Relaxed structures from a DFT study of an ordered monolayer of the amine C12H27N (R-NH2 → RNH2*, R = dodecyl) on bare WC(0001), ending in W

They can include metastable forms, forms that only their symmetry keeps from distorting, and reference structures, such as a clean host or a free molecule. Many lattices were held, and may come from another functional. Learned potentials proposed many of the starting structures, and made any amorphous part.

A slab (39 C, 54 H, 2 N and 20 W atoms), relaxed in rev-vdW-DF2 with the first 15 atoms held:
115
Lattice="-5.0353 -5.8142 0 2.5176 -4.3607 0 0 0 48" pbc="T T F"
W -2.518 -7.268 1
W 0 -5.814 1
W -2.518 -4.361 1
W 0 -2.907 1
W 0 0 1
C -0.839 -7.268 2.416
C -3.357 -5.814 2.416
C -0.839 -4.361 2.416
C 1.678 -2.907 2.416
C -0.839 -1.454 2.416
W -2.518 -7.268 3.833
W 0 -5.814 3.833
W -2.518 -4.361 3.833
W 0 -2.907 3.833
W 0 0 3.833
C -3.356 -8.721 5.26
C -0.84 -7.267 5.261
C -3.355 -5.814 5.261
C -0.839 -4.361 5.26
C -0.839 -1.453 5.259
W -2.515 -7.265 6.685
W -0.003 -5.816 6.681
W -2.518 -4.361 6.687
W 0 -2.907 6.682
W 0 0 6.683
C -3.354 -8.703 8.124
C -0.851 -7.249 8.142
C -3.345 -5.828 8.126
C -0.834 -4.38 8.123
C -0.856 -1.45 8.119
W -2.512 -10.163 9.463
W 0.017 -5.814 9.542
W -2.526 -4.356 9.469
W -0.009 -2.91 9.461
W -2.525 -7.286 9.557
H -3.855 -7.093 11.823
N 0.196 -5.752 11.849
N -2.827 -7.156 11.918
H 0.727 -4.867 11.882
H -2.527 -6.209 12.182
H -0.595 -2.508 12.167
H -0.724 -5.561 12.261
H -2.086 -3.423 12.273
H -2.98 -9.095 12.649
C -1.627 -2.463 12.578
H -1.373 -8.409 12.763
C -2.438 -8.168 12.919
C -1.612 -2.309 14.091
C -2.69 -7.788 14.382
H 0.037 -3.673 14.43
H -1.051 -1.396 14.371
H -0.124 -6.518 14.465
H -1.555 -4.433 14.478
H -3.769 -7.619 14.554
H -2.194 -6.824 14.609
C -1.001 -3.523 14.784
H -2.68 -9.826 15.103
H -3.613 -4.7 15.083
C -2.159 -8.873 15.324
C -1.023 -3.401 16.304
H -2.065 -3.254 16.643
H -0.482 -2.482 16.601
H -0.958 -5.519 16.73
H 0.626 -4.744 16.704
C -2.277 -8.585 16.823
C -0.42 -4.598 17.03
H -3.338 -8.436 17.098
H -1.768 -7.631 17.061
H -4.692 -6.304 17.402
H -3.132 -5.486 17.377
C -4.192 -5.351 17.665
C -0.471 -4.45 18.548
H 0.049 -3.515 18.84
H -1.521 -4.318 18.871
H -0.373 -6.559 19.001
H 1.197 -5.758 18.971
C -4.277 -5.146 19.179
C 0.148 -5.626 19.295
H -2.816 -9.382 19.481
H -1.256 -8.559 19.453
H -4.153 -7.246 19.688
H -2.596 -6.42 19.659
C -3.651 -6.298 19.968
C 0.098 -5.474 20.814
H -0.952 -5.354 21.14
H 0.609 -4.535 21.105
H -2.297 -3.224 21.247
H -0.736 -2.407 21.214
C -3.718 -6.123 21.486
C -1.784 -2.29 21.549
H -4.771 -6.002 21.801
H -3.213 -5.179 21.769
H -2.036 -7.41 21.93
H -3.597 -8.227 21.979
C -3.086 -7.283 22.256
C -1.815 -2.17 23.073
H -0.344 -6.433 23.418
H 1.208 -5.595 23.382
H -1.654 -4.29 23.437
H -0.11 -3.446 23.417
C -3.126 -7.111 23.775
C -1.154 -3.36 23.767
H -4.172 -6.968 24.106
H -2.598 -6.178 24.054
H -1.475 -8.445 24.176
H -3.058 -9.209 24.304
C -2.506 -8.28 24.541
C -1.183 -3.275 25.292
H -0.691 -2.354 25.646
H -2.217 -3.263 25.671
H -0.666 -4.131 25.756
C -2.491 -8.061 26.053
H -1.939 -7.143 26.315
H -3.513 -7.953 26.451
H -2.013 -8.901 26.582

A slab (39 C, 54 H, 2 N and 20 W atoms), relaxed in rev-vdW-DF2 with the first 15 atoms held:
115
Lattice="-5.0353 -5.8142 0 2.5176 -4.3607 0 0 0 48" pbc="T T F"
W -2.518 -7.268 1
W 0 -5.814 1
W -2.518 -4.361 1
W 0 -2.907 1
W 0 0 1
C -0.839 -7.268 2.416
C -3.357 -5.814 2.416
C -0.839 -4.361 2.416
C 1.678 -2.907 2.416
C -0.839 -1.454 2.416
W -2.518 -7.268 3.833
W 0 -5.814 3.833
W -2.518 -4.361 3.833
W 0 -2.907 3.833
W 0 0 3.833
C -3.356 -8.721 5.259
C -0.839 -7.268 5.261
C -3.356 -5.813 5.261
C -0.84 -4.361 5.26
C -0.839 -1.454 5.259
W -2.517 -7.268 6.687
W -5.033 -5.813 6.679
W 0 -5.816 6.684
W -2.521 -4.363 6.686
W -0.001 -2.909 6.683
C -3.344 -8.734 8.119
C -0.833 -7.285 8.129
C -3.369 -5.796 8.142
C -0.856 -4.36 8.125
C -0.833 -1.44 8.121
W -2.523 -7.257 9.468
W -0.012 -5.824 9.471
W 2.491 -4.369 9.539
W 0.011 -2.897 9.464
W -2.496 -4.368 9.553
N -5.003 -5.786 11.819
H -1.586 -3.497 11.816
H -1.882 -9.334 11.965
H -4.451 -6.638 11.987
N -2.353 -4.181 11.952
H -3.139 -3.629 12.322
H 0.726 -3.46 12.309
H -0.978 -5.632 12.475
H 0.834 -5.216 12.546
H -2.629 -6.135 12.699
C 1.379 -4.268 12.697
C -1.95 -5.277 12.854
C 1.718 -4.051 14.167
H -2.722 -8.936 14.275
C -1.882 -4.917 14.339
H -4.095 -6.796 14.384
H -1.285 -3.995 14.47
H -0.61 -1.795 14.61
H -2.896 -4.678 14.715
H 0.779 -3.867 14.72
H -0.251 -6.258 14.802
C -0.065 -0.854 14.827
H -1.848 -6.982 14.988
C -1.274 -6.051 15.17
C 0.05 -0.672 16.338
H -4.426 -5.554 16.554
H -3.299 -7.803 16.68
C -1.224 -5.787 16.677
H 1.557 -4.873 16.759
H 0.164 -2.773 16.82
H -0.676 -4.844 16.868
H -2.248 -5.618 17.059
H -2.048 -2.708 17.098
C 0.709 -1.839 17.061
H -1.093 -7.873 17.235
C -0.566 -6.925 17.462
C 0.74 -1.655 18.575
H -3.763 -6.53 18.821
H -0.292 -1.516 18.947
H -2.605 -8.764 18.952
C -0.549 -6.715 18.978
H 0.867 -3.757 19.047
H -0.022 -5.77 19.214
H -1.583 -6.575 19.343
C 1.392 -2.818 19.312
H -1.369 -3.634 19.392
H -2.927 -4.452 19.493
C -2.41 -3.505 19.744
C 1.393 -2.652 20.828
H -3.118 -7.528 21.095
H -4.471 -5.401 21.194
H 0.354 -2.523 21.185
H 1.522 -4.76 21.27
C -2.416 -3.319 21.263
H -1.896 -2.375 21.519
H -0.938 -7.548 21.614
C 2.043 -3.825 21.554
H -0.723 -4.603 21.678
H -2.282 -5.42 21.768
C -1.766 -4.474 22.025
C 2.047 -3.694 23.076
H -2.482 -8.567 23.364
H -3.789 -6.414 23.382
H 1.008 -3.598 23.444
C -1.776 -4.289 23.543
H -0.293 -1.447 23.465
H -1.251 -3.348 23.8
C 0.214 -0.511 23.765
H -0.104 -5.602 23.93
H -2.815 -4.152 23.894
H -1.676 -6.38 24.092
C -1.13 -5.443 24.309
C -4.801 -6.217 25.288
H -4.324 -5.276 25.609
H -4.243 -7.049 25.748
H 1.732 -4.773 25.702
C -1.092 -5.209 25.819
H -0.545 -4.282 26.061
H -2.108 -5.107 26.233
H -0.598 -6.039 26.348

A slab (39 C, 54 H, 2 N and 20 W atoms), relaxed in rev-vdW-DF2 with the first 15 atoms held:
115
Lattice="-5.0353 -5.8142 0 2.5176 -4.3607 0 0 0 48" pbc="T T F"
W -2.518 -7.268 1
W 0 -5.814 1
W -2.518 -4.361 1
W 0 -2.907 1
W 0 0 1
C -0.839 -7.268 2.416
C -3.357 -5.814 2.416
C -0.839 -4.361 2.416
C 1.678 -2.907 2.416
C -0.839 -1.454 2.416
W -2.518 -7.268 3.833
W 0 -5.814 3.833
W -2.518 -4.361 3.833
W 0 -2.907 3.833
W 0 0 3.833
C -0.837 -7.267 5.261
C -3.356 -5.813 5.26
C -0.839 -4.36 5.262
C 1.678 -2.908 5.26
C -0.839 -1.454 5.261
W -2.518 -7.269 6.683
W 0.001 -5.814 6.689
W -2.515 -4.358 6.685
W -0.003 -2.908 6.686
W -0.001 -0.001 6.685
C -0.828 -7.279 8.125
C -3.356 -5.793 8.12
C -0.852 -4.342 8.144
C 1.661 -2.908 8.125
C -0.834 -1.472 8.13
W -2.513 -7.25 9.458
W -0.015 -5.805 9.473
W 2.509 -4.366 9.468
W -2.528 -4.378 9.552
W 0.021 -2.909 9.555
H -1.164 -7.941 11.752
N -2.846 -4.174 11.88
N 0.147 -2.866 11.911
H 0.977 -2.26 11.95
H -0.649 -2.288 12.211
H -3.911 -5.899 12.281
H -0.327 -4.867 12.334
H -2.129 -3.561 12.281
H 1.354 -4.417 12.604
C -3.146 -5.284 12.795
C 0.316 -4.069 12.757
H -2.25 -5.928 12.869
H -2.084 -8.668 14.056
C -3.64 -4.847 14.171
C 0.005 -3.842 14.238
H -0.975 -3.331 14.322
H -0.72 -5.857 14.565
H -2.935 -4.124 14.624
H 0.51 -0.943 14.632
H 0.744 -3.148 14.68
C -3.821 -6.044 15.101
H 0.953 -5.604 15.078
C -0.047 -5.132 15.062
H -2.858 -6.586 15.181
H -2.776 -9.543 16.434
C -4.314 -5.693 16.502
C -0.524 -4.897 16.497
H -1.512 -4.399 16.469
H -1.3 -6.889 16.841
H -0.081 -1.839 16.923
H -3.624 -4.963 16.967
H 0.156 -4.182 16.997
C -0.628 -6.166 17.343
H 0.361 -6.658 17.397
C 0.6 -1.109 17.4
H -3.451 -7.427 17.459
H -2.129 -5.405 18.704
C -1.139 -5.897 18.76
H 1.639 -4.663 18.757
C 0.106 -0.804 18.812
H -1.921 -7.879 19.138
H -0.683 -2.778 19.208
H -4.247 -5.891 19.292
H -0.471 -5.167 19.257
C -1.248 -7.15 19.629
H -2.777 -3.284 19.687
C -0.006 -2.048 19.693
H 0.981 -2.546 19.751
C -1.754 -6.865 21.044
H -2.742 -6.37 20.985
H 1.026 -5.605 21.042
C -0.508 -1.748 21.104
H -2.541 -8.841 21.436
H -1.082 -6.134 21.532
H -1.306 -3.717 21.511
H 0.172 -1.02 21.586
C -1.864 -8.112 21.921
H -3.395 -4.25 21.977
C -0.627 -2.986 21.991
H 0.357 -3.487 22.056
C -2.365 -7.82 23.335
H -3.346 -7.312 23.276
H 0.406 -6.521 23.328
C -1.131 -2.668 23.399
H 1.856 -3.967 23.709
H -1.684 -7.099 23.826
H -1.948 -4.62 23.828
H -0.451 -1.937 23.875
C -2.498 -9.069 24.208
H -4.038 -5.219 24.271
C -1.265 -3.892 24.304
H -0.287 -4.401 24.383
C -3.011 -8.769 25.616
H -0.227 -7.376 25.645
H 1.064 -2.416 25.58
C -1.777 -3.539 25.701
H -2.301 -8.14 26.175
H 1.868 -3.878 26.198
H -1.073 -2.873 26.225
H -1.915 -4.436 26.326

A slab (21 C, 27 H, 1 N and 12 W atoms), relaxed in rev-vdW-DF2 with the first 9 atoms held:
61
Lattice="-2.5176 -4.3607 0 2.5176 -4.3607 0 0 0 48" pbc="T T F"
W 0 -5.814 1
W 0 -2.907 1
W 0 0 1
C -0.839 -4.361 2.416
C 1.678 -2.907 2.416
C -0.839 -1.454 2.416
W 0 -5.814 3.833
W 0 -2.907 3.833
W 0 0 3.833
C -0.839 -4.36 5.26
C 1.679 -2.908 5.26
C -0.839 -1.453 5.26
W 0 -5.814 6.68
W 0 -2.907 6.686
W 0 0 6.685
C -0.829 -7.255 8.127
C 1.662 -5.815 8.127
C -0.831 -4.374 8.127
W -0.004 -5.812 9.547
W 2.515 -4.36 9.471
W 0.001 -2.911 9.473
N 0.039 -5.91 11.873
H 0.669 -6.717 11.988
H 0.708 -2.475 12.105
H 0.554 -5.068 12.158
H -1.763 -5.147 12.619
C -1.193 -6.095 12.66
H -0.349 -7.495 14.066
C -0.979 -6.583 14.09
H -0.365 -3.239 14.118
H -0.416 -5.836 14.683
C 0.209 -2.55 14.772
H -0.407 -1.63 14.849
H -1.555 -4.19 16.123
H 0.974 -4.103 16.064
C 0.36 -3.185 16.153
C -0.977 -3.535 16.805
H 0.929 -2.506 16.816
H 0.934 -6.974 16.918
H -0.233 -5.143 18.047
H -0.242 -0.849 18.121
C -0.835 -4.22 18.163
C -2.175 -4.567 18.809
H -0.255 -3.569 18.846
H -0.255 -8.003 18.933
H -1.444 -6.193 20.037
H 1.068 -6.247 20.119
C 0.479 -0.905 20.161
C 1.654 -5.605 20.806
H -1.453 -4.625 20.848
H 1.062 -4.676 20.923
H -0.159 -7.255 22.119
H -0.157 -2.871 22.052
C -0.74 -1.935 22.164
C 0.427 -6.613 22.803
H -0.152 -5.676 22.903
H -0.153 -1.296 22.851
H -1.414 -3.877 24.094
C 0.548 -7.287 24.168
H -0.44 -7.509 24.602
H 1.09 -6.644 24.881

A slab (21 C, 27 H, 1 N and 12 W atoms), relaxed in rev-vdW-DF2 with the first 9 atoms held:
61
Lattice="-2.5176 -4.3607 0 2.5176 -4.3607 0 0 0 48" pbc="T T F"
W 0 -5.814 1
W 0 -2.907 1
W 0 0 1
C -0.839 -4.361 2.416
C 1.678 -2.907 2.416
C -0.839 -1.454 2.416
W 0 -5.814 3.833
W 0 -2.907 3.833
W 0 0 3.833
C -0.839 -4.36 5.26
C 1.679 -2.907 5.26
C -0.839 -1.454 5.26
W 0 -5.814 6.681
W -2.517 -4.361 6.685
W 0 -2.907 6.686
C -0.83 -7.254 8.124
C 1.663 -5.812 8.127
C -0.831 -4.374 8.128
W 0.003 -8.715 9.472
W -0.001 -5.821 9.548
W 0 -2.902 9.473
N -0.056 -5.747 11.892
H -0.38 -4.778 12.011
H 0.676 -2.428 12.117
H 0.932 -5.786 12.17
H -0.405 -7.673 12.635
C -0.886 -6.677 12.675
C -1.186 -6.236 14.104
H -1.639 -5.225 14.078
H -0.518 -2.987 14.142
H -0.252 -6.139 14.692
C 0.37 -2.844 14.792
H 0.844 -3.843 14.872
H -0.58 -1.395 16.086
H -1.927 -3.539 16.15
C -0.096 -2.388 16.174
C -1.068 -3.368 16.829
H 0.78 -2.237 16.833
H -0.575 -4.355 16.94
H 0.434 -6.281 18.076
H 1.627 -4.071 18.148
C -1.586 -2.904 18.189
C -0.04 -8.252 18.835
H -0.731 -2.73 18.871
H -2.058 -4.873 18.953
H -1.08 -6.81 20.07
H 0.134 -4.609 20.154
C 1.946 -3.426 20.19
C 0.986 -4.422 20.837
H 0.279 -7.6 20.873
H 1.497 -5.398 20.95
H -0.074 -3.006 22.092
H -1.334 -5.189 22.164
C 0.454 -3.975 22.2
C -0.483 -4.995 22.844
H 0.05 -5.96 22.94
H 1.305 -3.78 22.881
H -1.57 -3.615 24.14
C -1.003 -4.559 24.212
H -1.671 -5.317 24.653
H -0.173 -4.393 24.917

A slab (21 C, 27 H, 1 N and 12 W atoms), relaxed in rev-vdW-DF2 with the first 9 atoms held:
61
Lattice="-2.5176 -4.3607 0 2.5176 -4.3607 0 0 0 48" pbc="T T F"
W 0 -5.814 1
W 0 -2.907 1
W 0 0 1
C -0.839 -4.361 2.416
C 1.678 -2.907 2.416
C -0.839 -1.454 2.416
W 0 -5.814 3.833
W 0 -2.907 3.833
W 0 0 3.833
C -0.839 -4.36 5.261
C 1.679 -2.907 5.261
C -0.839 -1.453 5.261
W 0 -5.814 6.681
W 0 -2.907 6.685
W 0 0.001 6.685
C -0.835 -7.253 8.126
C 1.661 -5.814 8.124
C -0.833 -4.375 8.127
W 0.008 -5.813 9.549
W 2.51 -4.357 9.469
W -0.009 -2.909 9.473
N -0.181 -5.823 11.889
H -1.047 -5.27 11.914
H -0.446 -6.795 12.09
H 1.413 -4.553 12.376
H -0.205 -2.47 12.663
C 0.789 -5.318 12.883
C -0.844 -2.049 13.465
H 0.25 -4.818 13.708
H -1.477 -2.885 13.823
H -1.911 -5.023 14.278
H 1.618 -2.923 14.604
C -0.018 -1.506 14.632
C 0.873 -2.533 15.321
H 1.811 -5.433 15.382
H 0.261 -3.405 15.623
H -0.35 -5.439 16.269
H -1.74 -3.299 16.523
C -0.934 -6.337 16.554
C -0.009 -7.342 17.234
H 0.826 -1.624 17.281
H 1.936 -3.899 17.476
H 1.19 -5.873 18.28
C 0.637 -6.806 18.51
H -0.121 -3.705 18.478
H -0.157 -6.515 19.225
C -0.936 -3.441 19.179
H -1.482 -4.385 19.373
H 0.196 -1.976 20.301
H 1.443 -4.152 20.475
C -0.341 -2.926 20.489
C 0.606 -3.918 21.161
H -1.162 -2.672 21.186
H 0.075 -4.877 21.323
H -0.821 -6.826 22.332
H -2.079 -4.664 22.514
C 1.163 -3.421 22.495
C 2.098 -4.425 23.164
H 0.323 -3.185 23.174
H 1.574 -5.371 23.377
H -0.023 -8.401 24.117

A slab (45 C, 54 H, 2 N and 28 W atoms), relaxed in rev-vdW-DF2 with the first 21 atoms held:
129
Lattice="-7.5529 -7.2678 0 2.5176 -4.3607 0 0 0 48" pbc="T T F"
W -5.035 -8.721 1
W -2.518 -7.268 1
W -5.035 -5.814 1
W 0 -5.814 1
W -2.518 -4.361 1
W 0 -2.907 1
W 0 0 1
C -3.357 -8.721 2.416
C -5.874 -7.268 2.416
C -0.839 -7.268 2.416
C -3.357 -5.814 2.416
C -0.839 -4.361 2.416
C 1.678 -2.907 2.416
C -0.839 -1.454 2.416
W -5.035 -8.721 3.833
W -2.518 -7.268 3.833
W -5.035 -5.814 3.833
W 0 -5.814 3.833
W -2.518 -4.361 3.833
W 0 -2.907 3.833
W 0 0 3.833
C -3.357 -8.722 5.262
C -5.874 -7.267 5.261
C -0.84 -7.269 5.262
C -3.357 -5.815 5.262
C -0.841 -4.362 5.261
C 1.679 -2.908 5.26
C -0.839 -1.455 5.26
W -5.035 -8.72 6.683
W -7.549 -7.267 6.685
W -2.517 -7.268 6.692
W -5.035 -5.814 6.691
W -0.002 -5.817 6.686
W -2.519 -4.361 6.687
W 0 -2.908 6.684
C -5.864 -10.156 8.124
C -3.375 -8.715 8.128
C -5.867 -7.279 8.133
C -0.829 -7.28 8.137
C -3.347 -5.798 8.13
C -0.858 -4.358 8.128
C -0.837 -1.454 8.113
W -2.513 -7.263 9.482
W -5.038 -5.806 9.476
W 0.015 -5.794 9.475
W 2.5 -4.359 9.477
W 0.008 -2.917 9.471
W -5.033 -8.73 9.552
W -2.517 -4.375 9.562
N -5.147 -8.588 11.85
H -4.842 -7.608 11.933
N -2.42 -4.133 11.893
H -2.142 -3.141 11.859
H -6.16 -8.596 12.025
H -5.059 -11.408 12.205
H -3.403 -4.15 12.192
H -0.622 -5.123 12.338
H -3.415 -9.584 12.464
H -2.379 -6.844 12.609
C -4.446 -9.426 12.843
C -1.564 -4.861 12.861
C -5.116 -10.763 13.109
H 1.355 -3.358 13.291
C -2.236 -6.105 13.426
H -1.298 -4.187 13.7
H -4.375 -8.874 13.799
H -3.253 -5.844 13.785
H 0.095 -1.873 13.861
H -5.904 -7.181 14.154
H -0.429 -6.999 14.231
C -6.994 -7.071 14.322
H -2.274 -8.695 14.461
C -1.437 -6.708 14.585
C -0.032 -1.159 14.697
H 1.393 -5.425 14.837
H -4.57 -10.755 15.194
C -2.124 -7.912 15.228
H -1.271 -5.93 15.356
H -3.139 -7.615 15.558
H 0.313 -3.819 15.591
H -5.849 -9.018 15.844
C 0.603 -1.71 15.973
H -2.885 -4.491 16.075
H -4.82 -6.105 16.243
C -3.888 -4.161 16.409
C 0.096 -3.086 16.39
H -1.007 -3.062 16.487
H 0.427 -0.992 16.797
C -4.631 -5.347 17.028
H -1.195 -7.75 17.184
H -3.114 -9.373 17.37
H 0.505 -5.691 17.364
H 1.812 -3.562 17.622
C 0.706 -3.563 17.707
H -2.901 -6.358 17.844
H -4.86 -7.932 18.038
C 0.23 -4.949 18.137
C -3.89 -6.002 18.193
H -0.877 -4.959 18.185
H 0.467 -2.831 18.502
C -4.657 -7.17 18.816
H -3.682 -5.244 18.973
H -5.649 -6.816 19.158
H -1.889 -3.161 19.193
H -0.614 -1.008 19.444
C 0.796 -5.382 19.489
H -2.933 -8.185 19.643
H -4.875 -9.764 19.861
H -0.788 -6.784 19.949
C -2.197 -2.402 19.939
C -3.922 -7.823 19.987
H 0.517 -4.633 20.254
C -4.692 -8.98 20.622
H -3.711 -7.057 20.759
H -5.692 -8.625 20.938
H -1.87 -4.963 21.052
C -1.674 -2.804 21.318
H -0.567 -2.791 21.305
H -5.5 -5.603 21.507
C -3.976 -9.596 21.825
H -7.458 -7.193 21.755
H -3.272 -4.197 21.833
C -2.172 -4.178 21.767
H -1.978 -2.038 22.057
C -4.764 -10.736 22.472
H -3.784 -8.805 22.573
H -5.749 -10.385 22.822
H -1.772 -4.453 22.755
H -6.749 -6.797 23.338

A slab (45 C, 54 H, 2 N and 28 W atoms), relaxed in rev-vdW-DF2 with the first 21 atoms held:
129
Lattice="-7.5529 -7.2678 0 2.5176 -4.3607 0 0 0 48" pbc="T T F"
W -5.035 -8.721 1
W -2.518 -7.268 1
W -5.035 -5.814 1
W 0 -5.814 1
W -2.518 -4.361 1
W 0 -2.907 1
W 0 0 1
C -3.357 -8.721 2.416
C -5.874 -7.268 2.416
C -0.839 -7.268 2.416
C -3.357 -5.814 2.416
C -0.839 -4.361 2.416
C 1.678 -2.907 2.416
C -0.839 -1.454 2.416
W -5.035 -8.721 3.833
W -2.518 -7.268 3.833
W -5.035 -5.814 3.833
W 0 -5.814 3.833
W -2.518 -4.361 3.833
W 0 -2.907 3.833
W 0 0 3.833
C -3.357 -8.722 5.262
C -5.875 -7.267 5.261
C -0.84 -7.269 5.262
C -3.357 -5.815 5.262
C -0.841 -4.363 5.261
C 1.679 -2.907 5.26
C -0.84 -1.455 5.26
W -5.036 -8.72 6.683
W -7.55 -7.267 6.685
W -2.517 -7.268 6.691
W -5.035 -5.814 6.69
W -0.003 -5.817 6.687
W -2.519 -4.361 6.687
W -0.001 -2.908 6.685
C -5.865 -10.155 8.123
C -3.376 -8.715 8.127
C -5.868 -7.279 8.132
C -0.828 -7.281 8.137
C -3.348 -5.799 8.13
C -0.858 -4.358 8.128
C -0.837 -1.455 8.114
W -2.514 -7.265 9.481
W -5.041 -5.805 9.474
W 0.016 -5.796 9.475
W 2.498 -4.358 9.476
W 0.008 -2.917 9.473
W -5.035 -8.727 9.552
W -2.517 -4.378 9.562
N -5.153 -8.547 11.847
H -4.817 -7.576 11.915
N -2.413 -4.181 11.891
H -2.141 -3.187 11.88
H -6.166 -8.517 12.023
H -3.395 -4.213 12.191
H -0.609 -5.177 12.307
H 2.299 -4.067 12.259
H -3.464 -9.62 12.449
H -2.338 -6.918 12.562
C -4.475 -9.395 12.847
C -1.549 -4.927 12.84
C -5.217 -10.683 13.159
C -2.212 -6.185 13.388
H 1.277 -3.194 13.397
H -3.235 -5.943 13.741
H -1.278 -4.267 13.689
H -4.351 -8.824 13.786
H -0.303 -1.753 13.948
H -6.022 -7.264 14.087
H -0.393 -7.048 14.205
C -7.076 -7.032 14.338
H -2.204 -8.793 14.389
C -1.413 -6.789 14.549
C -0.228 -1.038 14.793
H 1.247 -5.16 15.078
H -4.504 -10.696 15.198
C -2.079 -8.017 15.167
H -1.276 -6.017 15.332
H -3.104 -7.748 15.49
H -6.024 -9.205 15.673
H -0.298 -3.686 15.727
H -2.828 -4.562 16.03
C 0.493 -1.685 15.973
H -4.718 -6.234 16.157
C -3.845 -4.264 16.351
C -0.191 -2.93 16.53
H -6.96 -8.205 16.785
H -1.22 -2.675 16.845
C -4.568 -5.473 16.948
H -1.184 -7.857 17.136
H -3.067 -9.529 17.268
H 1.595 -3.798 17.388
H -0.232 -5.541 17.522
C 0.567 -3.537 17.708
H -2.827 -6.429 17.807
H -4.732 -8.074 17.94
C -3.838 -6.111 18.128
C -0.109 -4.768 18.307
H 0.685 -2.769 18.497
H -1.132 -4.502 18.632
C -4.581 -7.307 18.725
H -3.677 -5.35 18.917
H -5.596 -6.99 19.036
H -0.834 -1.269 19.161
H -2.659 -3.003 19.352
C 0.661 -5.357 19.488
H -2.845 -8.253 19.605
H -4.722 -9.912 19.759
C -3.859 -7.934 19.917
C -0.016 -6.572 20.118
H 0.791 -4.574 20.259
H -1.039 -6.297 20.437
C -4.599 -9.124 20.527
H -3.704 -7.163 20.697
H -5.624 -8.814 20.811
H -0.752 -3.069 20.992
H -2.624 -4.786 21.212
C -1.77 -2.781 21.314
H -5.389 -5.661 21.463
H -7.269 -7.352 21.623
C -3.894 -9.712 21.749
C -2.472 -3.981 21.95
H -1.637 -1.985 22.07
H -3.465 -3.699 22.338
C -4.639 -10.899 22.357
H -3.769 -8.919 22.51
H 1.901 -3.338 22.683
H -1.89 -4.399 22.787
H -6.628 -6.946 23.232

A slab (45 C, 54 H, 2 N and 28 W atoms), relaxed in rev-vdW-DF2 with the first 21 atoms held:
129
Lattice="-7.5529 -7.2678 0 2.5176 -4.3607 0 0 0 48" pbc="T T F"
W -5.035 -8.721 1
W -2.518 -7.268 1
W -5.035 -5.814 1
W 0 -5.814 1
W -2.518 -4.361 1
W 0 -2.907 1
W 0 0 1
C -3.357 -8.721 2.416
C -5.874 -7.268 2.416
C -0.839 -7.268 2.416
C -3.357 -5.814 2.416
C -0.839 -4.361 2.416
C 1.678 -2.907 2.416
C -0.839 -1.454 2.416
W -5.035 -8.721 3.833
W -2.518 -7.268 3.833
W -5.035 -5.814 3.833
W 0 -5.814 3.833
W -2.518 -4.361 3.833
W 0 -2.907 3.833
W 0 0 3.833
C -3.358 -8.722 5.262
C -5.875 -7.269 5.261
C -0.84 -7.268 5.26
C -3.359 -5.815 5.261
C -0.838 -4.362 5.26
C 1.678 -2.907 5.261
C -0.84 -1.454 5.261
W -5.035 -8.722 6.69
W -2.519 -7.267 6.684
W -5.036 -5.815 6.69
W 0 -5.815 6.687
W -2.521 -4.362 6.686
W 0.004 -2.906 6.687
W 0 0 6.686
C -3.348 -8.705 8.128
C -5.892 -7.268 8.128
C -0.859 -7.267 8.131
C -3.347 -5.823 8.127
C -0.835 -4.362 8.114
C 1.687 -2.922 8.134
C -0.828 -1.436 8.13
W -5.038 -8.727 9.476
W -5.032 -5.816 9.476
W 0.01 -5.826 9.48
W -2.496 -4.348 9.475
W -0.02 -2.912 9.478
W -7.545 -7.27 9.563
W -2.533 -7.26 9.554
H -1.36 -7.553 11.91
N -2.37 -7.356 11.87
N 2.497 -4.332 11.903
H -2.858 -8.232 12.086
H -6.697 -6.744 12.09
H 1.741 -3.663 12.087
H -0.041 -2.068 12.098
H -4.726 -5.834 12.217
H -2.352 -5.345 12.453
H 0.216 -5.429 12.679
C -0.16 -1.183 12.756
C -2.723 -6.312 12.85
C -4.216 -6.226 13.127
H -4.632 -7.238 13.29
C 1 -5.602 13.446
H 0.657 -1.21 13.504
H -2.196 -6.508 13.804
H -1.673 -2.272 13.821
H -3.989 -9.071 13.872
H -4.036 -4.355 14.198
H 1.007 -3.575 14.249
C -4.489 -5.355 14.351
H -1.311 -4.469 14.515
C 0.84 -4.611 14.603
C -3.447 -9.553 14.708
H -3.916 -10.548 14.827
H -3.959 -5.787 15.223
C -0.533 -4.695 15.268
H 1.628 -4.806 15.359
H -5.603 -7.941 15.583
H -0.717 -5.741 15.591
H -3.122 -7.771 15.889
C -3.636 -8.747 15.992
H -0.552 -2.715 16.146
H -2.873 -3.681 16.332
H -5.623 -9.484 16.44
C -5.094 -8.514 16.382
C -0.717 -3.764 16.465
H -3.117 -9.269 16.821
C -2.103 -3.887 17.101
H 0.059 -3.977 17.227
H -4.657 -11.243 17.353
H -2.267 -4.937 17.419
C -5.236 -7.779 17.715
H -4.683 -6.819 17.667
H 0.353 -6.268 17.97
C -6.685 -7.513 18.121
H -1.961 -7.242 18.147
H 0.309 -1.2 18.129
C -2.322 -2.957 18.292
H -4.738 -8.371 18.508
C -1.192 -7.45 18.917
H -1.551 -3.157 19.062
H -3.873 -4.14 19.23
H 1.328 -3.007 19.169
H -3.732 -10.247 19.484
C -6.812 -6.842 19.489
H -1.246 -5.475 19.8
H 1.245 -4.623 19.88
C 1.813 -3.672 19.911
H -3.567 -6.413 19.97
C -1.411 -6.525 20.114
H -6.318 -7.476 20.251
C -2.803 -6.654 20.734
H -0.644 -6.736 20.885
H -2.981 -7.71 21.019
H -0.265 -2.124 20.994
H -5.297 -9.374 21.335
C 1.685 -3.054 21.304
H -2.824 -4.707 21.672
H -0.341 -3.738 21.736
C 0.234 -2.797 21.711
H -5.181 -5.618 21.827
H -5.387 -10.99 22.042
C -3.008 -5.76 21.957
C -4.406 -5.891 22.561
H -2.246 -6.007 22.72
H 0.164 -2.336 22.708
H -4.604 -6.928 22.88
H -4.532 -5.241 23.441
